First-principles data

We ran r2SCAN on a 2D form of PdTa2S4Se2 (remark: doubtful) and found that its work function Φ is 5.36 eV.

When Ba2Ge2Se3Te3 (space group Cm, No. 8) is calculated with PET-OMat-S (machine-learned potential), the lowest optical phonon frequency at Γ (imaginary shown as negative) is -46.97 cm^-1.

When PbSi3CGe3 (space group Pmm2) is calculated with PET-OMAD-S (machine-learned potential), the average volume per atom is 20.2 Å³ per atom.

We ran HSE06@PBE on Ba2OI2 (space group Cmmm, No. 65) and found that its calculated lowest direct band-gap energy E_dir is 3.595 eV.

When Ge2Bi2Te5 (space group Cm, No. 8) is calculated with HSE03, the calculated band gap Eg is 0.43 eV.

When NbSiC2 (space group P3m1, No. 156) is calculated with PET-OMAD-S (machine-learned potential), the C44 is 29.88 GPa, the Poisson's ratio νH in the Hill approximation is 0.349, the polycrystalline P-wave velocity is 7.590 km/s, the shear sound speed (polycrystalline) is 3.658 km/s and the Debye temperature from elastic wave velocities is 532.2 K.

When LuNi2B2C (I4/mmm) at ambient pressure is measured, the band gap is 0 eV (a metal, no gap). When LuNi2B2C (space group I4/mmm, No. 139) (at p = 2 GPa) is calculated with r2SCAN, the calculated band gap Eg is 0.00 eV.

When ScPb2NbO6 (space group Pmm2, No. 25) (-4.5% isotropic strain within the (010) plane) is calculated with PBE, the distance from scandium to the furthest atom in its first coordination sphere is 2.216 Å and the strain component in the direction normal to (010) is 3.361 %.

When Ba3ZrTi2O9 (space group Pmm2, No. 25) (+3.6% isotropic strain within the (001) plane) is calculated with r2SCAN, the a is 4.224 Å, the lattice parameter b is 12.54 Å, the unit-cell parameter c is 4.048 Å, the theoretical density is 5.755 g/cm3, the mean NN distance is 2.150 Å and the shortest Zr–neighbor distance in the first coordination shell is 2.020 Å.

When PbCd3Te4 (space group R3m, No. 160) is calculated with LDA, the directionally averaged hole effective mass (harmonic mean) is 0.516 m_e.

We ran PET-MAD-S 1.6 (machine-learned potential) on SnSi5Ge6 (space group C2, No. 5) (+2% (010) biaxial strain, out-of-plane dimension fixed) and found that its energy relative to the unstrained structure is 9.100 meV atom⁻¹ and its mean in-plane normal stress in the tension-positive convention is 3.080 GPa.

We ran PBEsol on HgMnSi (space group F-43m) (on the lattice of AuMnSi) and found that its total magnetic moment per atom is 1.40 μ_B/atom.

We ran HSEsol on TiHf3Se2Te6 (space group P3m1) and found that its calculated band gap Eg is 0.00 eV.

We ran PBEsol on Cs2ZrBr3I3 (space group R3m, No. 160) and found that its formation energy per atom is -1.66 eV/atom.

When HfTaSe2Te2 (space group Cm, No. 8) is calculated with PBE+D3(BJ), the calculated band gap Eg is 0.00 eV.

When TiNb3Li4 (space group Im-3m, No. 229) (-3% (111) biaxial strain, out-of-plane dimension fixed) is calculated with PBEsol, the density of states within about 0.2 eV of the Fermi energy is 0.507 states/eV per atom, the energy relative to the unstrained structure is 18.39 meV atom⁻¹ and the mean in-plane normal stress in the tension-positive convention is -7.034 GPa.

We ran PBE on ilmenite KSbO3 (+4.5% [0001]/[11-20] shear strain) (remark: doubtful) and found that its directionally averaged hole effective mass (harmonic mean) is 3.992 m_e.

We ran PBEsol on Y2GaAlP4 (space group Cm, No. 8) and found that its directionally averaged hole effective mass (harmonic mean) is 1.247 m_e.

When ZrWS2 (space group Pmm2, No. 25) is calculated with PBE, the average volume per atom is 16.0 Å³ per atom.

We ran PBEsol on In4PSb3 (space group P3m1, No. 156) and found that its density of states within about 0.2 eV of the Fermi energy is 0.055 states/eV per atom.

We ran PBE on Ni3Cu3Sn2 (space group Pmm2) (+1.2% uniaxial strain along [001]) and found that its average volume per atom is 13.7 Å³ per atom.

We ran r2SCAN on TiMoCo (space group Ima2, No. 46) and found that its average volume per atom is 14.0 Å³ per atom.

When Al2Ga2PSb3 (space group Amm2, No. 38) (at p = 1 GPa) is calculated with PBEsol, the distance from phosphorus to the furthest atom in its first coordination sphere is 2.471 Å and the volumetric strain is -1.633 %.

In experiments on GaN (F-43m), the band gap is 3.3 eV (zincblende, 0 K, direct). When zinc-blende GaN is calculated with r2SCAN+D4, the calculated lowest direct band-gap energy E_dir is 2.236 eV.

We ran PBEsol on La2MnSnO6 (space group C2/m, No. 12) (uniaxial strain ∥ [100]: +2%) and found that its distance from tin to the furthest atom in its first coordination sphere is 2.088 Å and its mean transverse normal strain is -0.566 %.

When Zr2O3S (space group Pmm2, No. 25) is calculated with PBE, the conduction-band effective mass is 0.67 m_e.

We ran LDA on orthorhombic TiNiSi (space group Pnma, No. 62) (+2% (001) biaxial strain, out-of-plane dimension fixed) and found that its density of states within about 0.4 eV of the Fermi energy is 0.547 states/eV per atom, its energy relative to the unstrained structure is 13.63 meV atom⁻¹ and its mean in-plane normal stress in the tension-positive convention is 8.261 GPa.

We ran GW (G0W0 from PBE) on InAl2As3 (space group P3m1, No. 156) and found that its calculated band gap Eg is 1.39 eV.

We ran MACE-MPA-0 (machine-learned potential) on Mg3Zn2O5 (space group Immm, No. 71) and found that its isotropic shear modulus μ (Hill approximation) is 84.32 GPa and its VRH Young's modulus is 215.0 GPa.

We ran r2SCAN on Hf2Ti2VN5 (space group C2/m) (+2% biaxial strain in the (001) plane) and found that its average volume per atom is 10.6 Å³ per atom.

When MgMn6Sn6 (space group P6/mmm, No. 191) (AFM, alternating (0001) planes) is calculated with PBEsol (remark: doubtful: it includes the strain energy of another functional's geometry), the E − EFM (FM-initialized reference) is 30.53 meV per Mn atom.

We ran PBEsol on VSe (space group Cmcm) and found that its maximum spin magnetic moment on a single atom is 2.078 Bohr magnetons.